DFT results

According to r2SCAN meta-GGA, an In atom (neighbours O at 2.10, 2.13, 2.15 and 2.17 Å; nearest metal Zn at 3.15 Å; 1.93 Å from the defect) with the most spin in its sphere at an O vacancy (charge +1; the missing O was bonded to 2 In, 1 Ga and 1 Zn; nearest metals In at 1.9 Å, Zn at 2.3 Å, In at 2.8 Å, Ga at 3.3 Å and Ga at 3.4 Å) in a-InGaZnO4 model prepared by cooling at 270 K/ps (remark: a learned potential made the glass; it may ionize in a larger cell; this form is never the stable one in HSE06) has an integrated s spin density within the atom's PAW sphere of 0.143 electrons, a p contribution to the atom's net spin in its projector augmented-wave (PAW) sphere of 0.076 electrons and a l = 2 spin population in the atom's PAW augmentation sphere of 0.004 electrons.